DFT results

With rVV10, we obtain for HfSe3 (P21/m) (+1.5% uniaxial strain along [010]) a mean atomic volume of 24.6 A^3/atom.
With DFT-r2SCAN, we obtain for Ni3Pd3In2Sn4 intermetallic (Imm2, orthorhombic) a mean atomic volume of 18.8 A^3/atom.
Calculations on CrFe4 intermetallic (I4/mmm, tetragonal) with TM (remark: doubtful) yield a mean atomic volume of 11.1 A^3/atom.
Calculations on AgTeF6 (Fm-3m, cubic) (+1.6% biaxial strain in the (111) plane) with DFT-PBEsol yield a mean atomic volume of 19.8 A^3/atom.
With r²SCAN-L, we obtain for gold rhodium oxide (AuRhO2) (P63/mmc, hexagonal) an average electron effective mass of 0.54 m0.
Calculations on In5GaP2Bi4 (C2, monoclinic) with vdW-DF2 yield a mean density of states in a window of roughly ±0.4 eV centred on EF of 0.213 states/eV per atom.
Calculations on scandium gallium aluminum nitride (Sc2GaAlN4) (P4/mmm, tetragonal) (+1.2% biaxial strain in the (001) plane) with DFT-HSE06 yield a calculated band-gap energy of 1.55 eV.
Calculations on Si7C (Pmm2, orthorhombic) with MEAM (force field) yield a mean atomic volume of 17.6 A^3/atom.
With HSE12, we obtain for Ta3Mo2Co intermetallic (P4/mmm, tetragonal) a lowest Γ-point phonon frequency excluding acoustic modes (imaginary reported as negative) of 59.81 1/cm.
Calculations on NbAl2Mn3 intermetallic (P4/mmm, tetragonal) with DFT-HSE06 yield a lowest Γ-point phonon frequency excluding acoustic modes (imaginary reported as negative) of 121.3 1/cm.
Calculations on CsH2N (P21/m, monoclinic) with PET-OMat-S (machine-learned potential) yield a mean atomic volume of 19.0 A^3/atom.
Calculations on MgLaAuGa intermetallic (F-43m, cubic) with DFT-r2SCAN (remark: doubtful) yield a mean density of states in a window of roughly ±0.2 eV centred on EF of 0.426 states/eV per atom.
With DFT-r2SCAN, we obtain for gold tin antimonide (AuSnSb) (P3m1, trigonal) a mean density of states in a window of roughly ±0.2 eV centred on EF of 0.428 states/eV per atom and a Fermi velocity averaged over the Fermi surface of 11.49 10⁵ m/s.
Calculations on lithium beryllium phosphide (LiBeP) (P63/mmc, hexagonal) with PET-OMat-S (machine-learned potential) yield an isotropic shear modulus μ (Hill approximation) of 39.31 GPa, an E_VRH of 93.92 GPa, a C11 of 209.1 GPa, a C12 of 55.82 GPa, a C13 of 12.89 GPa and a C33 of 38.08 GPa.
Calculations on cadmium zinc mercury selenide (Cd4ZnHgSe6) (P1, triclinic) with DFT-HSE06 yield a mean atomic volume of 28.0 A^3/atom.
Calculations on Ag3Cu intermetallic (I4/mmm, tetragonal) with PET-OMat-S (machine-learned potential) yield a compression modulus of 96 GPa.
Calculations on hafnium niobium silicide (Hf2NbSi) (P4/mmm, tetragonal) with PBEsol+DMFT yield a calculated band-gap energy of 0.00 eV.
Calculations on TiWSi (P4/nmm) with MS2 yield a calculated band-gap energy of 0.00 eV.
With DFT (LDA), we obtain for Y6C2NO3 (C2/m, monoclinic) (at 2 GPa) a mean density of states in a window of roughly ±0.4 eV centred on EF of 0.138 states/eV per atom.
With PBEsol+SOC, we obtain for lithium cobalt silicide (LiCo2Si) (Fm-3m, cubic) a mean density of states in a window of roughly ±0.2 eV centred on EF of 0.599 states/eV per atom.
Calculations on ZrPd3 intermetallic (I4/mmm, tetragonal) with DFT-PBEsol yield a compression modulus of 192 GPa.
With DFT-r2SCAN, we obtain for HfZrMoIr (P4mm) a lowest Γ-point phonon frequency excluding acoustic modes (imaginary reported as negative) of 98.99 1/cm.
Calculations on barium platinum tungsten oxide (BaPtWO6) (P312, trigonal) with DFT-PBEsol yield a mean atomic volume of 15.2 A^3/atom.
With r²SCAN+SOC, we obtain for ScPt2Ga (P63/mmc) a ΔEf of -1.09 eV/atom.